Computed values

grain-boundary Al in bcc Mo, S3 (111)[1-10] symmetric tilt boundary (one solute atom per 0.69 nm²) was studied in DFT (PBEsol) (remark: only its sign in r2SCAN was checked against measurements), where its ΔW_sep per solute atom (Rice-Wang), as-cleaved solute site, negative for embrittlement equals -0.61 eV.
Within RPBE, N at the coincidence interface of Cu(111) with N-terminated TiN(111) (one solute atom per 0.66 nm², matched at 4:3 surface cells, rotated by 30°, TiN strained by -2.4% and -2.4%) (remark: the same calculation in r2SCAN missed its lab check; an idealized interface, with no sites tried inside the TiN) is found to have a Rice-Wang change in work of separation per solute atom, solute on the Cu fracture surface (negative if embrittling) of -0.58 eV.
the fcc Cu Σ7(111) twist GB with a solute Cl atom (one solute atom per 1.16 nm²) was studied in r2SCAN meta-GGA (remark: only its sign was checked against measurements), where its ΔW_sep per solute atom (Rice-Wang), as-cleaved solute site, negative for embrittlement equals -2.52 eV and its change in work of separation per unit area (solute left in its as-cleaved position) equals -0.35 J/m^2.
P at the Σ11 (113)[1-10] symmetric tilt grain boundary in fcc Ir (one solute atom per 0.86 nm²) was studied in r2SCAN meta-GGA (remark: only its sign was checked against measurements), where its change in Griffith work of interfacial separation per solute atom (Rice-Wang, negative if embrittling), solute at the energetically preferred site on either fracture surface equals -3.03 eV and its change in the Griffith work of interfacial separation due to the solute (most stable site on either fracture surface) equals -0.57 J/m^2.
Within RPBE, Mg at the Cu(111)/3C-SiC(111) coincidence interface with Si-terminated SiC (one solute atom per 0.72 nm², matched at 13:9 surface cells, rotated by 13.9°, SiC strained by -1.4% and -1.4%) (remark: the same calculation in r2SCAN missed its lab check; an idealized interface, with no sites tried inside the SiC; the conductor would break within itself first; includes a transfer of charge that parted faces wouldn't have) is found to have a Rice-Wang strengthening energy per solute atom (positive = strengthening, negative = embrittling), solute remaining on the SiC surface of -0.83 eV.
Within DFT (PBEsol), Al substituting for Si at the (211) twin boundary in C11b WSi2 (one solute atom per 0.85 nm²) (remark: not checked against measurements) is found to have a change in Griffith work of interfacial separation per solute atom (Rice-Wang, negative if embrittling), solute at the energetically preferred site on either fracture surface of 0.59 eV.
Within RPBE, Cl_Si at the Σ11 (113)[1-10] symmetric tilt grain boundary in CaF2-type CoSi2 (one solute atom per 0.94 nm²) (remark: not checked against measurements; the fracture surfaces are metastable) is found to have a change in Griffith work of interfacial separation per solute atom (Rice-Wang, negative if embrittling), solute at the energetically preferred site on either fracture surface of -3.35 eV.
Within RPBE, hcp Ru (11-22)[1-100] symmetric tilt grain boundary containing Mo (one solute atom per 0.95 nm²) (remark: only its sign in r2SCAN was checked against measurements) is found to have a ΔW_sep per solute atom (Rice-Wang), as-cleaved solute site, negative for embrittlement of 0.26 eV.
C at the coincidence interface of Ir(111) with Ti-terminated TiN(111) (one solute atom per 1.02 nm², matched at 16:13 surface cells, rotated by 13.9°, TiN strained by 0.8% and 0.8%) was studied in RPBE (remark: the same calculation in r2SCAN missed its lab check; an idealized interface, with no sites tried inside the TiN; the conductor would break within itself first), where its Rice-Wang strengthening energy per solute atom (positive = strengthening, negative = embrittling), solute remaining on the TiN surface equals -0.42 eV.
P substituting for Al at the Σ9 (221)[1-10] symmetric tilt grain boundary in CsCl-type RuAl (one solute atom per 0.80 nm²) was studied in r2SCAN meta-GGA (remark: not checked against measurements), where its change in Griffith work of interfacial separation per solute atom (Rice-Wang, negative if embrittling), solute at the energetically preferred site on either fracture surface equals -0.31 eV, its change in the Griffith work of interfacial separation due to the solute (most stable site on either fracture surface) equals -0.06 J/m^2 and its FS segregation energy of the solute from a substitutional site in bulk RuAl, minimum-energy site on either fracture surface (negative = bound) equals -0.94 eV.
Sn-doped Rh Σ5 (210)[001] symmetric tilt grain boundary (fcc) (one solute atom per 0.81 nm²) was studied in DFT (PBEsol) (remark: only its sign in r2SCAN was checked against measurements), where its change in Griffith work of interfacial separation per solute atom (Rice-Wang, negative if embrittling), solute at the energetically preferred site on either fracture surface equals -1.35 eV.
Si-site W at the (113) twin boundary in the C54 phase of TiSi2 (one solute atom per 0.72 nm², with a the shortest axis and c the longest) was studied in RPBE (remark: not checked against measurements; the fracture surfaces are metastable), where its change in Griffith work of interfacial separation per solute atom (Rice-Wang, negative if embrittling), solute at the energetically preferred site on either fracture surface equals 0.17 eV.
As occupying an interfacial Si site in the coincidence-matched Si-terminated CoSi2(111)/Ti(0001) heterostructure (one solute atom per 0.86 nm², matched at 7:12 surface cells, rotated by 10.9°, Ti strained by -2.2% and -2.2%) was studied in r2SCAN meta-GGA (remark: this method missed its lab check; an idealized interface, with no sites tried inside the Ti; the partner has distorted; the fracture surfaces are metastable; the host has moments that may be an artifact; the interface was relaxed in a higher electronic state; the conductor would break within itself first), where its Rice-Wang change in work of separation per solute atom, solute on the Ti fracture surface (negative if embrittling) equals -1.06 eV and its ΔW_sep (solute on the Ti fracture surface) equals -0.20 J/m^2.
Within RPBE, interfacial O in the Cu(111)/N-TaN(0001) coincidence interface (N-terminated TaN, WC structure type) (one solute atom per 0.66 nm², matched at 4:3 surface cells, rotated by 30°, TaN strained by -0.6% and -0.6%) (remark: the same calculation in r2SCAN missed its lab check; an idealized interface, with no sites tried inside the TaN; the fracture surfaces are metastable) is found to have a Rice-Wang strengthening energy per solute atom (positive = strengthening, negative = embrittling), solute remaining on the TaN surface of -3.59 eV.
Within r2SCAN meta-GGA, Sn on Al sites at the (211) twin boundary in θ-CuAl2 (one solute atom per 0.74 nm²) (remark: not checked against measurements) is found to have a ΔW_sep per solute atom (Rice-Wang), as-cleaved solute site, negative for embrittlement of -0.52 eV, a change in work of separation per unit area (solute left in its as-cleaved position) of -0.11 J/m^2 and a free surface segregation energy E_seg (bulk CuAl2 substitutional reference, solute not moved from its as-cleaved site, exothermic negative) of -0.64 eV.
the Ti_Si substitutional defect at the (112) symmetric [1-10]-tilt grain boundary in C11b MoSi2 (one solute atom per 0.82 nm²) was studied in RPBE (remark: not checked against measurements), where its ΔW_sep per solute atom (Rice-Wang), as-cleaved solute site, negative for embrittlement equals 0.69 eV.